Calculated properties

According to DFT (r2SCAN), the interstitial-interstitial C–N complex in molybdenum (Im-3m) (2.51 Å pair in a 108-site cell, first shells of 6 Mo for C and 4 Mo for N, 1 host atom common to both) (remark: not checked against measurements; the interaction reaches far, so further shells and periodic images may matter) has a binding energy (positive for attraction) of -0.619 eV.
According to HSE06 on r2SCAN geometries, BAs (F-43m) with Sn on 1.56% of the B sites (5.7×10²⁰ cm⁻³) (periodic array of neutral dopants, at the undoped r2SCAN lattice, no spin-orbit coupling) (remark: this method missed its lab check) has a calculated doped-minus-undoped band gap difference using the host-like band edges of -0.076 eV.
At the ωB97X-D3(BJ) level, the gas-phase protolysis Sc(Me-amd)3 + HCl → Sc(Me-amd)2Cl + HMe-amd (HMe-amd: N,N'-dimethylacetamidine, Me-amd: N,N'-dimethylacetamidinate) shows a length of the reacting Sc–N bond in the first reactant of 2.18 angstrom, a Mayer bond order of the first reactant's reacting scandium–nitrogen bond of 0.99, a Hirshfeld partial charge on the Sc atom of the first reactant of 0.50 e, a R_H–Cl (reacting bond in reactant 2) of 1.28 angstrom and a H–Cl Mayer bond order in the second reactant (reacting bond) of 0.99.
According to binary-encounter-Bethe (BEB) theory on G0W0 levels//ωB97X-D3(BJ), gaseous OsCl3 (name: osmium trichloride) (remark: not checked against measurements) has a total ionisation cross section σ<sub>ion</sub> for 10 eV electrons of 0.0831 Å², a total ionisation cross section σ<sub>ion</sub> for 12 eV electrons of 0.611 Å², a total ionisation cross section σ<sub>ion</sub> for 15 eV electrons of 2.60 Å², a total ionisation cross section σ<sub>ion</sub> for 20 eV electrons of 6.60 Å², a total ionisation cross section σ<sub>ion</sub> for 30 eV electrons of 11.6 Å² and a total ionisation cross section σ<sub>ion</sub> for 50 eV electrons of 15.4 Å².
At the hybrid DFT (HSE06) level, the Co<sub>Ge</sub> defect in germanium (at the measured lattice, charge -2, spin 3/2, about Td symmetry, nucleus: Ge with 4 Ge at 2.44 to 2.46 Å, 3.97 Å from the atom with the most spin, mean of 12 alike) (remark: the isotropic part lacks core polarization) shows a ⁷³Ge A-tensor principal component with the smallest absolute value of -3.81 MHz, a principal HFCC A(⁷³Ge), intermediate in magnitude of -3.88 MHz and a ⁷³Ge A-tensor eigenvalue of largest magnitude of -4.48 MHz.
At the RPBE level, zirconium nitride (Fm-3m) (under isotropic tensile stress) (remark: past the first instability in r2SCAN) shows a hydrostatic tensile stress at a mean linear strain of 8% of 32.9 GPa, a hydrostatic tensile stress at a mean linear strain of 10% of 36.1 GPa, a hydrostatic tensile stress at a mean linear strain of 12% of 38.0 GPa, a hydrostatic tensile stress at a mean linear strain of 14% of 39.0 GPa, a hydrostatic tensile stress at a mean linear strain of 16% of 39.2 GPa and a hydrostatic tensile stress at a mean linear strain of 18% of 38.9 GPa.
At the r2SCAN ΔSCF on HSE06 geometries level, an O atom (bonded to 1 Al at 1.77 Å and 3 Zr at 2.00 to 2.72 Å; 2.2 Å from the defect's centre; 0.3 Å into the amorphous ZrO2 from the interface) at an O vacancy (charge 0; 0.5 Å into the amorphous Al2O3 from the interface) in a stack of amorphous ZrO<sub>2</sub> film on amorphous Al<sub>2</sub>O<sub>3</sub> (remark: atoms' shifts narrowly missed their lab check; one small model of the interface) shows an E<sub>B</sub>(O 1s, with defect) − E<sub>B</sub>(O 1s, same atom without defect) of 0.22 eV.
According to r2SCAN on r2SCAN+rVV10 geometries, 2H-WSe2 (P63/mmc) with Fe on 4.17% of the W sites (6.7×10²⁰ cm⁻³) (bulk layered crystal, periodic array of neutral dopants, at the undoped r2SCAN+rVV10 lattice, site symmetry -6m2, no spin-orbit coupling) (remark: not checked against measurements; another form is close in energy, and other methods may prefer it; one dopant per cell can't show mixed charge states) has a no. of free carriers per dopant (host conduction or valence band) of 0.00.
At the DFT-LDA level, a bilayer of BiTeBr (Br-Bi-Te from the bottom) on BiTeBr (Te-Bi-Br from the bottom) in AbC CaB stacking (stacking notation starts at the bottom, capitals mark anions) (remark: not checked against measurements) shows a stacking energy relative to AbC AbC of 66.84 meV per unit cell and a vdW gap d<sub>vdW</sub> (atomic plane to atomic plane) of 3.581 angstrom.
At the hybrid DFT (HSE06) level, interstitial Cl in monoclinic As2Se3 (P21/c) (remark: the guest may have taken a host atom's site; this charge state isn't settled) shows a d<sub>NN</sub>(Cl–As) at q = +3 of 2.24 angstrom.
According to rev-vdW-DF2//r2SCAN+rVV10, the reaction O-H* + CoCp(CO)2 → O-Co(CO)2* + CpH (first ligand exchange) on hydroxylated monoclinic-phase HfO<sub>2</sub> (-111), OH site density 2.3 per nm² terminal plus 2.3 per nm² bridging (in-plane supercell area 1.31 nm²) (remark: not checked against measurements) has an E<sub>ads</sub> before reaction (negative = bound) of -0.77 eV, an E<sub>rxn</sub> (separated products vs. separated reactants) of 0.70 eV, an energy change from the separated reactants to the separated products, at the energetically preferred site found of 1.20 eV, a reaction energy excluding product desorption (separated reactants to adsorbed products) of 0.18 eV and an E<sub>des</sub> (product) of 0.52 eV.
At the rev-vdW-DF2 level, WO<sub>2</sub>Cl<sub>2</sub>* → WO<sub>2</sub>Cl* + Cl* on Si-terminated tetragonal WSi<sub>2</sub>(112) with 14.5 preadsorbed Si atoms/nm² (slab cell with a surface area of 1.24 nm²) (remark: this method missed its lab check on clean surfaces' barriers; the surface itself rearranges; the search may have missed a lower arrangement of the layer) shows an energy barrier for the surface reaction from the adsorbed initial state of 0.34 eV.
At the HSE06//r2SCAN+rVV10 level, initially bare Si(111), with adatoms and rest atoms (2×2), after adsorbing 15.6 Br per nm² (1.53 nm² cell) (remark: a rebuilt layer, which a real surface needn't reach; r2SCAN+rVV10 missed its lab check on level shifts) shows a valence band maximum of the slab's upper half relative to vacuum of -6.27 eV and an E<sub>CBM</sub> − E<sub>vac</sub> for the slab's top half of -4.84 eV.
According to r2SCAN molecular dynamics, a primary Mo recoil in molybdenum disulfide (2H, PKA with 6 S neighbours, 150 atoms, T = 0 K, r2SCAN+rVV10 lattice, direction [-0.32 1 -0.68 -0.47], 16° from the closest bond vector, passing 0.7 Å from the S atom 2.3 Å ahead) has a peak kinetic energy of any non-PKA atom (6.91 eV recoil) of 2.2 eV, a peak kinetic energy of any non-PKA atom (9.95 eV recoil) of 3.5 eV, a peak kinetic energy of any non-PKA atom (14.3 eV recoil) of 5.5 eV, a peak kinetic energy of any non-PKA atom (17.2 eV recoil) of 6.8 eV, a peak kinetic energy of any non-PKA atom (20.6 eV recoil) of 8.4 eV and a peak kinetic energy of any non-PKA atom (22.6 eV recoil) of 9.4 eV.
At the HSE06 on r2SCAN geometries level, a Ga atom (neighbours O at 1.87, 1.88 and 1.90 Å; H at 1.55 Å; nearest metal Zn at 2.83 Å; 1.55 Å from the defect) at an O vacancy holding two H (charge 0; as two H on metals; the missing O was bonded to 3 Ga; nearest metals Ga at 2.1 Å, Ga at 2.3 Å, Ga at 2.9 Å, Zn at 3.0 Å and Ga at 3.2 Å) in amorphous In-Ga-Zn oxide (In:Ga:Zn = 1:4:1) (remark: such values missed their lab check; a learned potential made the glass; includes a lasting rearrangement of the glass) shows a ⁷¹Ga quadrupole coupling C_Q (eQV_zz/h) of -26.5 MHz and a quadrupolar asymmetry parameter η<sub>Q</sub> of 0.49.
According to optB88-vdW//rev-vdW-DF2, the bond-breaking step that turns adsorbed CNH into adsorbed CN plus hydrogen adatom on Ni/Si-terminated NiSi(111) (remark: not checked against measurements) has an energy of reaction with all species adsorbed separately of -0.29 eV.
At the DFT (r2SCAN) level, the Ti<sub>i</sub> defect in bixbyite lanthanum oxide shows a d<sub>NN</sub>(Ti–O) at q = +4 of 1.82 angstrom, a d<sub>NN</sub>(Ti–O) at q = +3 of 1.92 angstrom, a d<sub>NN</sub>(Ti–O) at q = +2 of 2.04 angstrom, a d<sub>NN</sub>(Ti–O) at q = +1 of 2.33 angstrom and a d<sub>NN</sub>(Ti–O) at q = 0 of 2.29 angstrom.
According to DFT (r2SCAN), the (Al<sub>Ti</sub> + V<sub>O</sub>) complex in rutile titanium dioxide (charge state +1) (remark: such values missed their lab check) has an O 1s binding-energy shift from the defect-free crystal in the initial-state approximation (average of 4 atoms 2.0 Å from the defect center) of -0.21 eV, an initial-state ΔBE(O 1s) vs. defect-free crystal (single atom at r = 2.9 Å from defect center) of -0.06 eV, an initial-state ΔBE(O 1s) vs. defect-free crystal (single atom at r = 3.2 Å from defect center) of 0.07 eV, an O 1s binding-energy shift from the defect-free crystal in the initial-state approximation (average of 4 atoms 3.4 Å from the defect center) of 0.06 eV, an initial-state ΔBE(O 1s) vs. defect-free crystal (single atom at r = 3.5 Å from defect center) of 0.00 eV and an O 1s binding-energy shift from the defect-free crystal in the initial-state approximation (average of 2 atoms 4.8 Å from the defect center) of 0.44 eV.
According to r2SCAN+rVV10, the etch step (*O)2SiF2 + HF(g) + NH3(g) → (*O)SiF3 + *OH + NH3(g) (HF breaking the Si-O back bond, with NH3 as the proton's relay) on α-quartz SiO2(0001) with 9.7 geminal silanols per nm² (1.44 nm² cell) (remark: not checked against measurements) has a co-adsorption energy of both molecules before reaction (negative if bound) of -1.56 eV, a reaction energy at infinite separation of both reactants and products of -0.09 eV, a most favorable ΔE<sub>r</sub> among the sites examined, with reactants and products both at infinite separation of -0.45 eV and an E(adsorbed products) − E(separated reactants) of -0.75 eV.
According to rev-vdW-DF2, O<sub>3</sub>(ads) → O<sub>2</sub>(ads) + O(ads) on Rh(211) at a CH<sub>2</sub>CHCH<sub>2</sub> precoverage of 2.8 nm⁻² (slab cell with a surface area of 1.07 nm²) (remark: this method missed its lab check on clean surfaces' barriers; the layer rearranges into a higher form than its reference, and a lower one may exist; no saddle, as the path falls straight to the products; the top lies below the separated reactants or products) has an E<sub>max</sub>(proposed path) − E(separately adsorbed products) of 2.47 eV and a maximum energy along the proposed reaction path, relative to the gas-phase reactant of -2.77 eV.
At the HSE06 on r2SCAN geometries level, Ti migration by the vacancy mechanism in NbC (Fm-3m) (on Nb's site, paired with a vacancy of Nb) (remark: not checked against measurements; a hybrid on so coarse a k-mesh is unreliable in a metal; activation energies built on it missed their lab check) shows a 3D migration barrier of 4.96 eV.
At the RPBE on r2SCAN geometries level, vacancy-mediated migration of In in tungsten carbide (P-6m2) (substitutional on the W site, paired with V_W) (remark: not checked against measurements; activation energies built on it missed their lab check) shows an in-plane migration barrier, (001) plane of 4.06 eV, an upper limit on the migration energy for diffusion in all three dimensions of 4.06 eV and a maximum saddle-point energy of the dopant-moving jumps, with the lowest dopant–vacancy pair as zero of 1.62 eV.
At the hybrid DFT (HSE06) level, N on Si's site with added H near the interface of Si3N4 on Si(001) (4.3 Å into the Si from interface 1) (remark: one site in one model; not checked against measurements) shows a binding energy with respect to atomic H (positive = exothermic binding), q = +1 → +1 of 1.91 eV and a binding energy E<sub>b</sub> with respect to a free H atom (E<sub>F</sub> at the Si VBM, E<sub>b</sub> > 0 if bound) of 2.40 eV.
At the HSE06 on r2SCAN geometries level, an O atom (bonded to 4 In; to 3 In without the defect; 3.92 Å from the defect) at interstitial H (charge -1; as a hydroxyl; nearest metals In at 2.5 Å, In at 2.6 Å, In at 2.6 Å, In at 2.7 Å and In at 3.0 Å) in In<sub>2</sub>O<sub>3</sub> in the amorphous phase (remark: such values missed their lab check; a learned potential made the glass; it may ionize in a larger cell; metals trap two of the electrons, and in HSE06 such forms are almost never as stable as charge +1; includes a lasting rearrangement of the glass) shows a nuclear quadrupole coupling constant C_Q of ¹⁷O of 2.92 MHz.